First-principles data

At the GGA-PBE level, monoclinic CoRu$_2$Ni [No. 8] (remark: doubtful: it includes the strain energy of another functional's geometry) shows a formation energy of 0.14 eV per atom.
At the r²SCAN level, monoclinic Mg$_5$Cd$_2$O$_7$ [No. 12] shows a formation energy of -2.40 eV per atom.
At the r²SCAN+rVV10 level, trigonal InGaAs$_2$ [No. 156] (remark: doubtful: it includes the strain energy of another functional's geometry) shows a formation energy of -0.35 eV per atom.
At the SevenNet-0 (machine-learned potential) level, cubic magnesium germanide shows a formation energy of -0.28 eV per atom. As measured, Mg2Ge (Fm-3m) has a formation enthalpy of -115 kJ/mol.
At the GGA-PBE level, cubic TaRu$_3$ [No. 221] shows a formation energy of -0.18 eV per atom.
At the LDA level, Sn3Nb3C4Ge2 [P3m1] (remark: doubtful: it includes the strain energy of another functional's geometry) shows a formation energy of 0.55 eV per atom.
According to LDA, cubic InBTeF$_4$ [No. 216] has a formation energy of -2.12 eV per atom.
At the GGA-PBEsol level, ScInAl2Se6 [R3] shows a formation energy of -0.91 eV per atom.